DFT results

The (001) face of orthorhombic YIrGe₂ in #71 was studied in DFT-r2SCAN, where its ΔE_ads of undissociated CH₄ at the r²SCAN level equals -0.26 eV.